Simulation summary

With ωB97M-V//ωB97X-D3(BJ), we obtain for the gas-phase dissociation InH2Ph⁺ → InH2⁺ + Ph (remark: not checked against measurements) a dissociation energy at 0 K of 1.33 eV.
With transition-state theory on optB88-vdW//r2SCAN+rVV10, we obtain for pinacolborane adsorbed on methylated a-SiO$_{2}$ representing SiOCH, with surface densities of 2.8 nm⁻² for Si-CH$_{3}$ and 1.4 nm⁻² for OH (1.45 nm² periodic slab, gas held at 10 Pa) (remark: not checked against measurements; one patch of a glass that a learned potential made; the slab may have a lower form) a log10 of the equilibrium fractional coverage by the intact molecule, ignoring reactions (250 °C) of -4.8.
With HSE06 on r2SCAN+rVV10 geometries, we obtain for La-doped layered hexagonal AlN (25% of cation sites, layers held flat) (stress-free, Al$_{36}$La$_{12}$N$_{48}$ SQS supercell, one configuration) (remark: not checked against measurements) a highest filled level relative to the wurtzite phase's (aligned at the anions) of 0.56 eV and a lowest empty level relative to the wurtzite phase's (aligned at the anions) of -0.19 eV.
Calculations on a free-standing (100) film of 5 cation layers cut from rutile (P42/mnm) SnO2 (bare) with r2SCAN+rVV10 (remark: not checked against measurements) yield a surface stress along the cell's 3.20 Å edge (positive if tensile) of 4.65 N/m, a surface stress perpendicular to the cell's 3.20 Å edge (positive if tensile) of -0.42 N/m and a magnitude of the shear surface stress along the cell's 3.20 Å edge of 0.00 N/m.
With PBEsol ΔSCF on r2SCAN+rVV10 geometries, we obtain for an O atom (bonded to 2 H, and to Si of the surface) of intact adsorbed H2O on bare CoSi2(111), ending in a Si-Co-Si trilayer (coverage 0.91 per nm²) (remark: its lab check passed, but had no case like this) a core-level O 1s binding energy (from the Fermi level, calibrated to one measured line) of 534.01 eV.
With DFT-r2SCAN, we obtain for the N$_{Ga}$ defect in hexagonal gallium nitride (net spin moment: 1 μB for charge +3, 0 μB for charge +2) (remark: one charge would lose its carrier to a band; such barriers missed their lab check, and real ones can be far lower) a classical capture barrier from the configuration-coordinate curves (hole capture at charge +2) of 0.25 eV.
Calculations on a Si atom (in SiH3; bonded to 3 H, and to 2 Hf of the surface) of reacted Si2H6 (split into SiH3 (on O) and SiH3 (on Hf)) on bare, unpassivated (-111) surface of the monoclinic polymorph of HfO$_{2}$ (0.76 nm⁻² coverage) with r2SCAN on r2SCAN+rVV10 geometries (remark: other products may be lower) yield a Bader charge of Si (ground state) of 1.43 e, a Bader charge of Si (with the core hole, counting its charge) of 0.93 e and an adsorbate's gain of Bader electrons with the core hole (which overstates the charge transfer) of 0.33.
Calculations on the intermediate in the aqueous cleavage of the Si-N bond of Si(OH)2-NH in the ring Si(OH)2NH(SiH2NH) (a cluster model of silicon nitride) by OH⁻ (3 further explicit waters, etchant at 1 mol/L, associative path; at this point: adduct) with B3LYP-D4/C-PCM yield a Si-N distance (bond to the leaving group) of 1.956 Å.
Calculations on the sublimation 1/2 Al2(C7H10F6NO2)2(Me)4(s) → AlC9F6H16NO2(g) (C7H10F6NO2 has SMILES COCCNCC([O-])(C(F)(F)F)C(F)(F)F) (hypothetical P21/c molecular crystal with 2 formula units in the primitive cell, packing taken from the In analog) with rev-vdW-DF2 (remark: this method missed its lab check on differences between like compounds; probably too high, as the crystal has no thermal expansion or disorder) yield a sublimation entropy at 298 K and 1 bar of 254 J/(mol K).
Calculations on an In atom (bonded to 5 O at 2.05 to 2.59 Å) in amorphous ternary oxide containing indium and zinc in a mole ratio of 1 to 2 (defect-free quenched configuration #2) with LAK on r2SCAN geometries (remark: such values missed their lab check, which had only other elements; a learned potential made the glass) yield a quadrupole coupling C_Q of ¹¹⁵In of 278 MHz.
With rev-vdW-DF2//r2SCAN+rVV10, we obtain for the reaction Hf(NMe2)4 → C8H23HfN4* + H* (by C-H scission; Hf(NMe2)4 = tetrakis(dimethylamido)hafnium) at a full inhibitor layer of isopropanol (bound by iPrOH → C3H7O* + ½ H2; 4.0 per nm²), less one molecule per cell, on clean W(110) (slab cell with a surface area of 1.48 nm²) (remark: not checked against measurements) a reaction energy (from the separated reactants to the adsorbed products) of -0.48 eV.
Calculations on rutile-phase TiO$_{2}$ containing 2 Al in place of Ti and 1 vacant O site per 8 formula units (most stable configuration found, (110)-oriented film, -1% in-plane biaxial strain, Cm symmetry) with r2SCAN+rVV10 (remark: not checked against measurements) yield a mean bond length of Al of 1.864 Å, a shortest bond of Al of 1.778 Å, an effective coordination number of Al of 5.5, a largest displacement of Al from its ideal site of 0.28 Å, a mean bond length of Ti of 1.916 Å and a shortest bond of Ti of 1.743 Å.